First-principles data

Task: estimate the SG4 result for triclinic C₂₀H₁₀N₄O₂ [P1̄].
Answer: calculated band-gap energy 1.2 eV